Simulation summary

crystal, symmetry, case, theory, CBM depth below vacuum [eV]
LiNbO3-type ZnTiO₃, R3c, "(112̄0) surface plane, outermost layer 2 O, subsurface O, from the bulk band edges", HSE06, 3.6
As1 La1 O1 Zn1, R3̄m, "(0001) surface plane, outermost layer Zn, subsurface As, from the bulk band edges", HSE06, 3.0